{"formula": "gas-phase formation of Ta(SiHCl₂)Br₄ and HBr from TaBr₅ and SiH₂Cl₂ by silylation", "xc": "ωB97X-D3(BJ)", "Ta-Si distance (new bond, first product) [Å]": 2.55, "Mayer bond order of the first product's new tantalum–silicon bond": 0.86, "Hirshfeld atomic charge of tantalum in product 1 [e]": 0.37, "H-Br bond length in the second product (bond formed by the reaction) [Å]": 1.42, "second-product Mayer bond order for the newly created H–Br bond": 0.99}
{"formula": "gaseous Ta(SiMe3)F4⁻", "case": "doublet, anion of: tetrafluoro(trimethylsilyl)tantalum", "xc": "ωB97X-D3(BJ)", "distance between Ta and Si [Å]": 2.581, "length of the shortest bond between central Ta and ligand F [Å]": 1.947, "longest Ta–F distance from the central atom to a ligand [Å]": 1.958, "smallest F–Ta–F bond angle [degrees]": 84, "largest F–Ta–F bond angle [degrees]": 161, "smallest fluorine–tantalum–silicon angle [degrees]": 87}
{"formula": "the gas-phase silylation Ta(CH3)3Cl2 + SiH4 → Ta(SiH3)(CH3)3Cl + HCl", "xc": "ωB97X-D3(BJ)", "Ta-Si distance (new bond, first product) [Å]": 2.58, "Mayer bond order of the first product's new tantalum–silicon bond": 1.01, "Hirshfeld atomic charge of tantalum in product 1 [e]": 0.59, "H-Cl bond length in the second product (bond formed by the reaction) [Å]": 1.28, "second-product Mayer bond order for the newly created H–Cl bond": 0.99}
{"formula": "gaseous Ta(SiH3)F4⁺", "case": "doublet, rearranged, cation of: tetrafluoro(silyl)tantalum", "xc": "ωB97X-D3(BJ)", "distance between Ta and Si [Å]": 3.842, "shortest Ta–F distance [Å]": 1.819}
{"formula": "gaseous Ta(SiH3)F4⁻", "case": "doublet, anion of: tetrafluoro(silyl)tantalum", "xc": "ωB97X-D3(BJ)", "distance between Ta and Si [Å]": 2.580, "length of the shortest bond between central Ta and ligand F [Å]": 1.905, "longest Ta–F distance from the central atom to a ligand [Å]": 1.989, "smallest F–Ta–F bond angle [degrees]": 88, "largest F–Ta–F bond angle [degrees]": 166, "smallest fluorine–tantalum–silicon angle [degrees]": 97}
{"formula": "gas-phase formation of Ta(SiH₃)Cl₄ and HCl from TaCl₅ and SiH₄ by silylation", "xc": "ωB97X-D3(BJ)", "Ta-Si distance (new bond, first product) [Å]": 2.60, "Mayer bond order of the first product's new tantalum–silicon bond": 0.98, "Hirshfeld atomic charge of tantalum in product 1 [e]": 0.51, "H-Cl bond length in the second product (bond formed by the reaction) [Å]": 1.28, "second-product Mayer bond order for the newly created H–Cl bond": 0.99}